Computed values

amorphous-phase InGaZnO4, O atom (bonded to 2 In, 1 Ga and 1 Zn; 3.19 Å from the defect) at an O vacancy (charge 0; the missing O was bonded to 1 In and 3 Ga; nearest metals Ga at 1.8 Å, Ga at 2.3 Å, Ga at 2.3 Å, In at 2.4 Å and Ga at 3.6 Å); HSE06 on r2SCAN geometries (remark: such values missed their lab check; a learned potential made the glass; it may ionize in a larger cell); nuclear quadrupole coupling constant C_Q of ¹⁷O: 2.92 MHz